{"compound": "a parallel bilayer of MgCl2 on GaS in AbbA CaB stacking", "system": "sites lettered from the bottom, anions in capitals, strained to a common lattice", "method": "optB86b-vdW", "remark": "not checked against measurements", "vacuum-aligned VBM (upper-side vacuum) [eV]": -6.266, "E_CBM − E_vac (top side) [eV]": -3.804}
{"compound": "a parallel bilayer of WSi2N4 in AbBcBbA BcCaCcB stacking", "system": "under a vertical pressure of 2 GPa, sites lettered from the bottom, anions in capitals", "method": "HSE06 on r2SCAN+rVV10 geometries", "remark": "not checked against measurements", "zone-center VBM energy with the top-side vacuum level set to zero [eV]": -5.311, "layer-projected weight of the valence band maximum (VBM) on layer 1 from the bottom [%]": 95, "layer-projected weight of the valence band maximum (VBM) on layer 2 from the bottom [%]": 5, "CBM energy at the K point referenced to the top-surface vacuum level [eV]": -2.808, "layer 1 character of the conduction-band minimum (bottom layer = 1) [%]": 0.00, "layer 2 character of the conduction-band minimum (bottom layer = 1) [%]": 100}
{"compound": "ZrS2 under ZrSSe (Se-Zr-S from the bottom), AbC AcB-stacked bilayer", "system": "sites lettered from the bottom, anions in capitals, strained to a common lattice", "method": "rev-vdW-DF2", "remark": "not checked against measurements", "vacuum-aligned VBM (upper-side vacuum) [eV]": -5.927, "E_CBM − E_vac (top side) [eV]": -5.373}
{"compound": "bilayer GaSe-structure In2SSe in AbbA CbbC stacking with S faces meeting at the interface (Se-In-In-S below, S-In-In-Se above)", "system": "sites lettered from the bottom, anions in capitals", "method": "rev-vdW-DF2 with spin-orbit coupling", "remark": "not checked against measurements", "VB maximum at 0.17 of the Γ-to-M segment (upper vacuum level set to zero) [eV]": -5.917, "layer-projected weight of the valence band maximum (VBM) on layer 1 from the bottom [%]": 50, "layer-projected weight of the valence band maximum (VBM) on layer 2 from the bottom [%]": 50, "conduction band minimum at Γ relative to the top vacuum level [eV]": -4.839, "layer 1 character of the conduction-band minimum (bottom layer = 1) [%]": 50, "layer 2 character of the conduction-band minimum (bottom layer = 1) [%]": 50}